Simulation summary

When Hf3TiRh4Bi4 [P-43m] is calculated with PBEsol (remark: without LO-TO splitting), the maximum zone-center phonon frequency (no LO-TO splitting) is 212 cm^-1.
When triclinic AgZn3InS5 [P1] (at p = 3 GPa) is calculated with r2SCAN+SOC, the calculated VBM–CBM gap is 1.9 eV.
We ran WC on orthorhombic AgNi5 [Pmmm] (remark: doubtful: it includes the strain energy of another functional's geometry) and found that its ΔEf is 0.2 eV atom⁻¹.
We ran r2SCAN+rVV10 on tetragonal NiAl5 [I4/mcm] and found that its DOS within ~0.4 eV of EF is 0.265 states/eV per atom.
When tetragonal ordered Mg0.5Hg0.5Se [I-42d] (-2% uniaxial deformation along [001]) is calculated with HSE06, the a-axis length is 6.095 Å, the cell parameter along the c axis is 11.95 Å, the crystallographic density Dx is 5.729 g/cm³, the mean nearest-neighbour distance is 2.599 Å, the shortest bond length from Se to its first coordination sphere is 2.575 Å and the largest Se–ligand distance in the first coordination shell is 2.671 Å.
We ran PET-MAD-S 1.6 (machine-learned potential) on CuPb2As3 [Cc] and found that its mean atomic volume is 28 Å³/atom.
We ran PBEsol on rhombohedral MnCuF6 [R-3] (remark: not the ground state; doubtful: the cells may be in different spin or electronic states, so their differences needn't come from the stated change; without LO-TO splitting) and found that its maximum zone-center phonon frequency (no LO-TO splitting) is 589 cm^-1.
When monoclinic Mg2Y2Cu2AsP3 [Cm] is calculated with r²SCAN, the P–neighbour distance averaged over the 7 closest atoms is 2.676 Å and the As–neighbour distance averaged over the 7 closest atoms is 2.653 Å.
We ran HSE06 on TiRu2CN2 [Cm] (remark: doubtful: it relaxed to a cell whose proportions differ from the given one's by over 8%) and found that its ΔEf is -0.2 eV atom⁻¹.
We ran WC on tetragonal Sr4Sb2O [I4mm] and found that its calculated minimum direct band gap is 1.006 eV.
We ran PBEsol on LiCaCoH6 [F-43m] and found that its minimum optical phonon frequency ω_min at the Γ point (imaginary modes negative) is 202.4 cm^-1, its average ε∞ is 4.606, its directionally averaged long-wavelength refractive index is 2.146 and its Δn (ne − no) is 0.000.
We ran MEAM (force field) on rock-salt titanium carbide [Fm-3m] (+1% uniaxial deformation along [111]) and found that its strain energy is 1.097 meV/atom and its σ (uniaxial, tension positive) is 3.253 GPa.
When rhombohedral Pt3TeS4Se [R3] is calculated with rVV10, the bulk elastic modulus is 52 GPa.
We ran PBEsol on tetragonal LiYS2 [I41/amd] ((001) biaxial strain, ε∥ = +1.6%, ε⊥ = 0) (remark: without LO-TO splitting) and found that its maximum zone-center phonon frequency (no LO-TO splitting) is 266 cm^-1.
We ran TM on tetragonal BeCu2I4 [I-42m] and found that its average electron effective mass is 0.28 m0.
When orthorhombic MgCdZn3Te5 [Imm2] is calculated with PBEsol (remark: without LO-TO splitting), the maximum zone-center phonon frequency (no LO-TO splitting) is 288 cm^-1.